First-principles data

Pd solute atom at the [1-10]-axis Σ11 symmetric tilt CSL boundary on the (332) plane of fcc Cu, 1 solute atom per 1.20 nm² | r2SCAN (remark: only its sign was checked against measurements) | solute-induced change in the work of separation per solute atom in the Rice-Wang model, lowest-energy site on either fracture surface (negative = embrittling) 0.08 eV | solute-induced change in work of separation, with the solute at its most stable site on either fracture surface 0.01 J/m^2
Cu substituting for Al at the coincidence interface of Al3Sc(111) with two sheets of graphene, one solute atom per 0.87 nm², matched at 3:16 surface cells, rotated by 30°, graphene strained by 1.8% and 1.8% | RPBE+D4 (remark: the same calculation in r2SCAN missed its lab check; an idealized interface, with no sites tried inside the graphene) | Rice-Wang strengthening energy per solute atom (positive = strengthening, negative = embrittling), solute remaining on the Al3Sc surface 0.00 eV